Calculated properties

According to TASK, oxygen-vacancy–hydrogen complex near the interface of an amorphous Al2O3 film on amorphous InGa3Zn2O8 (distance from interface 1 into the amorphous InGa3Zn2O8: 1.1 Å) (remark: one site in one model; the glass itself may hold the carrier; the passivant doesn't stay bonded at the defect; includes a wider rearrangement of the stack; an unsure charge correction; the same calculation in HSE06 missed its lab check) has a (+3/+1) charge transition level above the VBM of amorphous InGa3Zn2O8 of 2.37 eV.
According to HISS, O vacancy in the vicinity of the a-InGa3Zn2O8/a-HfO2 interface (d = 1.7 Å from interface 2 into a-InGa3Zn2O8, first shell 2 Ga / 1 In / 1 Zn) (remark: one site in one model; one charge is only metastable; the glass itself may hold the carrier; a nearby site is lower; a lower state of another sort isn't counted; not converged with the cell's size; a lower structure may be missing; the same calculation in HSE06 missed its lab check) has a (+2/+1) charge transition level above the VBM of amorphous InGa3Zn2O8 of 4.21 eV.